Simulation summary

Within HSE06, LiAgZn4Al2O8 (space group Pc) is found to have a theoretical band gap with SOC of 2.90 eV.
Mg5Zn21Ga2Se28 (space group Cm) was studied in r2SCANh, where its theoretical band gap with SOC equals 1.09 eV, its crystal density equals 4.84 g cm⁻³ and its energy relative to competing phases equals 53 meV per atom.